Relaxed structures from a DFT study of Mn on Ga's site next to Si on Ga's site in GaN (P63mc)

They can include metastable forms, forms that only their symmetry keeps from distorting, and reference structures, such as a clean host or a free molecule. Many lattices were held, and may come from another functional. Learned potentials proposed many of the starting structures, and made any amorphous part.

A supercell with the defect (34 Ga, 1 Mn, 36 N and 1 Si atoms, net moment 5 μB), relaxed in r2SCAN:
72
Lattice="-7.9599 2.7574 5.1846 7.9599 -2.7574 5.1846 4.7759 8.2721 5.1846" pbc="T T T"
N 0.016 1.836 1.919
Ga -1.575 0.919 2.586
Ga 1.597 0.908 2.584
N 6.374 -1.841 4.539
N -1.555 0.926 4.548
N 1.599 0.93 4.536
N 4.767 0.924 4.547
N -3.183 3.673 4.541
N -0.003 3.668 4.547
N 3.174 3.653 4.551
Ga 4.786 -0.92 5.18
Ga -3.172 1.824 5.181
Ga 0.025 1.833 5.177
Ga 3.171 1.828 5.178
Ga 6.358 1.849 5.183
Ga -1.594 4.595 5.179
Ga 1.59 4.599 5.174
Ga 4.766 4.603 5.178
Ga 3.18 7.339 5.186
N 4.791 -0.914 7.127
N -3.15 1.835 7.143
N 6.341 1.837 7.139
N -4.778 4.596 7.105
N -1.581 4.578 7.137
N 1.584 4.602 7.131
N 4.756 4.575 7.14
N 7.957 4.596 7.141
N -0.018 7.375 7.134
N 3.182 7.351 7.145
N 0.131 1.772 7.17
N 3.06 1.77 7.171
N 6.373 7.348 7.227
Ga -1.573 0.902 7.781
Si 1.595 0.947 7.773
Ga 4.763 0.904 7.783
Ga 7.953 0.914 7.768
Ga -3.188 3.676 7.769
Ga 0.016 3.677 7.787
Ga 3.163 3.681 7.785
Ga 6.364 3.682 7.775
Ga 9.547 3.681 7.78
Ga -4.773 6.435 7.775
Ga -1.59 6.434 7.783
Ga 1.583 6.45 7.78
Ga 4.786 6.433 7.787
Ga 7.962 6.44 7.786
Ga 0.018 9.212 7.794
N 1.594 1.045 9.511
N -0.012 3.691 9.73
N 3.191 3.688 9.729
N 6.363 3.674 9.728
N 9.529 3.679 9.732
N -1.595 6.437 9.733
N 1.598 6.419 9.729
N -3.269 9.147 9.699
N 0.092 9.148 9.699
N 4.783 6.437 9.758
N 7.964 6.44 9.758
Ga 0.007 1.841 10.334
Ga 3.181 1.841 10.334
Ga 1.592 4.594 10.372
Ga 4.779 4.599 10.372
Ga 7.949 4.597 10.37
Ga 0.006 7.36 10.365
Ga 3.18 7.353 10.361
Ga 6.371 7.376 10.362
Mn -1.589 10.133 10.36
N 1.588 4.595 12.327
N 4.788 4.608 12.321
N 3.178 7.356 12.309
N 6.371 7.525 12.375
Ga 4.763 6.451 12.978

A supercell with the defect (34 Ga, 1 Mn, 36 N and 1 Si atoms, net moment 5 μB), relaxed in HSE06:
72
Lattice="-7.9599 2.7574 5.1846 7.9599 -2.7574 5.1846 4.7759 8.2721 5.1846" pbc="T T T"
N 0.015 1.836 1.919
Ga -1.574 0.918 2.585
Ga 1.598 0.909 2.585
N 6.373 -1.842 4.54
N -1.553 0.925 4.548
N 1.599 0.931 4.538
N 4.766 0.925 4.548
N -3.184 3.674 4.542
N -0.004 3.668 4.547
N 3.172 3.652 4.551
Ga 4.785 -0.919 5.18
Ga -3.169 1.822 5.18
Ga 0.025 1.833 5.176
Ga 3.171 1.828 5.176
Ga 6.357 1.85 5.182
Ga -1.594 4.595 5.179
Ga 1.589 4.598 5.173
Ga 4.763 4.601 5.176
Ga 3.176 7.337 5.185
N 4.792 -0.914 7.127
N -3.151 1.835 7.144
N 6.342 1.836 7.139
N -4.777 4.596 7.105
N -1.58 4.579 7.137
N 1.585 4.601 7.132
N 4.757 4.576 7.141
N 7.957 4.596 7.142
N -0.017 7.373 7.134
N 3.182 7.35 7.146
N 0.13 1.773 7.171
N 3.062 1.771 7.171
N 6.374 7.35 7.239
Ga -1.575 0.9 7.781
Si 1.595 0.949 7.772
Ga 4.765 0.903 7.784
Ga 7.953 0.912 7.767
Ga -3.187 3.676 7.767
Ga 0.016 3.679 7.787
Ga 3.163 3.683 7.786
Ga 6.364 3.681 7.775
Ga 9.546 3.68 7.78
Ga -4.772 6.435 7.774
Ga -1.589 6.435 7.783
Ga 1.584 6.448 7.78
Ga 4.786 6.434 7.787
Ga 7.962 6.439 7.787
Ga 0.023 9.211 7.793
N 1.594 1.055 9.512
N -0.014 3.694 9.73
N 3.192 3.691 9.729
N 6.362 3.674 9.729
N 9.526 3.677 9.732
N -1.596 6.438 9.733
N 1.599 6.417 9.729
N -3.281 9.14 9.695
N 0.105 9.141 9.694
N 4.783 6.439 9.761
N 7.964 6.44 9.761
Ga 0.004 1.845 10.331
Ga 3.183 1.846 10.331
Ga 1.592 4.594 10.371
Ga 4.78 4.601 10.372
Ga 7.948 4.597 10.37
Ga 0.008 7.359 10.364
Ga 3.18 7.352 10.36
Ga 6.371 7.378 10.36
Mn -1.589 10.128 10.354
N 1.588 4.594 12.327
N 4.788 4.608 12.321
N 3.176 7.356 12.31
N 6.371 7.525 12.378
Ga 4.759 6.45 12.978

A supercell with the defect (34 Ga, 1 Mn, 36 N and 1 Si atoms, net moment 5 μB), relaxed in PBEsol:
72
Lattice="-7.9599 2.7574 5.1846 7.9599 -2.7574 5.1846 4.7759 8.2721 5.1846" pbc="T T T"
N 0.014 1.836 1.921
Ga -1.576 0.919 2.587
Ga 1.597 0.907 2.58
N 6.372 -1.841 4.539
N -1.559 0.926 4.548
N 1.598 0.93 4.533
N 4.767 0.924 4.547
N -3.183 3.674 4.541
N -0.003 3.669 4.547
N 3.176 3.656 4.551
Ga 4.784 -0.92 5.18
Ga -3.178 1.825 5.182
Ga 0.023 1.833 5.175
Ga 3.171 1.829 5.176
Ga 6.359 1.848 5.183
Ga -1.594 4.595 5.18
Ga 1.591 4.6 5.175
Ga 4.769 4.606 5.178
Ga 3.185 7.34 5.187
N 4.789 -0.915 7.128
N -3.152 1.835 7.142
N 6.342 1.837 7.138
N -4.777 4.596 7.107
N -1.581 4.578 7.137
N 1.584 4.602 7.131
N 4.757 4.576 7.139
N 7.958 4.596 7.141
N -0.018 7.375 7.135
N 3.182 7.351 7.145
N 0.125 1.774 7.168
N 3.066 1.773 7.169
N 6.374 7.348 7.211
Ga -1.575 0.902 7.781
Si 1.595 0.943 7.773
Ga 4.766 0.904 7.783
Ga 7.954 0.913 7.768
Ga -3.188 3.676 7.769
Ga 0.016 3.678 7.788
Ga 3.163 3.682 7.786
Ga 6.364 3.682 7.776
Ga 9.548 3.681 7.781
Ga -4.772 6.437 7.775
Ga -1.589 6.434 7.783
Ga 4.786 6.434 7.783
Ga 7.962 6.439 7.783
Ga 1.583 6.45 7.781
Ga 0.016 9.212 7.797
N 1.594 1.032 9.522
N -0.012 3.689 9.731
N 3.191 3.686 9.73
N 6.363 3.675 9.729
N 9.533 3.68 9.732
N -1.595 6.437 9.732
N 1.596 6.421 9.73
N -3.253 9.156 9.705
N 0.077 9.156 9.704
N 4.782 6.437 9.755
N 7.963 6.44 9.754
Ga 0.006 1.837 10.336
Ga 3.181 1.836 10.336
Ga 1.592 4.594 10.372
Ga 4.779 4.599 10.372
Ga 7.95 4.597 10.37
Ga 0.003 7.363 10.366
Ga 3.18 7.352 10.361
Ga 6.37 7.375 10.358
Mn -1.589 10.134 10.365
N 1.588 4.595 12.327
N 4.788 4.609 12.322
N 3.18 7.355 12.31
N 6.371 7.516 12.368
Ga 4.766 6.451 12.981

A supercell with the defect (34 Ga, 1 Mn, 36 N and 1 Si atoms, net moment 5 μB), relaxed in RPBE:
72
Lattice="-7.9599 2.7574 5.1846 7.9599 -2.7574 5.1846 4.7759 8.2721 5.1846" pbc="T T T"
N 0.015 1.835 1.919
Ga -1.576 0.919 2.588
Ga 1.597 0.907 2.58
N 6.372 -1.842 4.539
N -1.559 0.927 4.549
N 1.598 0.931 4.532
N 4.767 0.924 4.547
N -3.183 3.673 4.541
N -0.003 3.669 4.547
N 3.177 3.656 4.552
Ga 4.785 -0.92 5.18
Ga -3.178 1.825 5.182
Ga 0.024 1.833 5.177
Ga 3.171 1.829 5.178
Ga 6.359 1.848 5.183
Ga -1.594 4.594 5.18
Ga 1.591 4.6 5.174
Ga 4.77 4.606 5.178
Ga 3.186 7.34 5.188
N 4.789 -0.915 7.127
N -3.15 1.835 7.143
N 6.341 1.836 7.139
N -4.778 4.597 7.106
N -1.58 4.577 7.137
N 1.583 4.603 7.131
N 4.755 4.574 7.14
N 7.958 4.596 7.141
N -0.02 7.377 7.135
N 3.182 7.35 7.146
N 0.131 1.771 7.169
N 3.06 1.77 7.17
N 6.374 7.347 7.215
Ga -1.572 0.901 7.78
Si 1.595 0.944 7.77
Ga 4.762 0.905 7.782
Ga 7.952 0.913 7.768
Ga -3.189 3.676 7.769
Ga 0.016 3.675 7.788
Ga 3.162 3.68 7.786
Ga 6.364 3.681 7.776
Ga 9.549 3.681 7.781
Ga -4.772 6.437 7.775
Ga -1.589 6.433 7.784
Ga 4.786 6.432 7.784
Ga 7.964 6.439 7.783
Ga 1.581 6.451 7.78
Ga 0.013 9.215 7.796
N 1.594 1.035 9.512
N -0.013 3.688 9.731
N 3.191 3.685 9.73
N 6.363 3.674 9.729
N 9.533 3.681 9.733
N -1.595 6.436 9.733
N 1.595 6.42 9.73
N -3.252 9.156 9.704
N 0.076 9.156 9.704
N 4.783 6.437 9.756
N 7.963 6.44 9.756
Ga 0.007 1.835 10.335
Ga 3.18 1.835 10.335
Ga 1.591 4.593 10.372
Ga 4.779 4.598 10.372
Ga 7.95 4.597 10.37
Ga 0.002 7.363 10.367
Ga 3.179 7.352 10.36
Ga 6.37 7.376 10.359
Mn -1.589 10.142 10.365
N 1.587 4.594 12.328
N 4.789 4.61 12.322
N 3.18 7.355 12.309
N 6.371 7.524 12.37
Ga 4.769 6.454 12.98
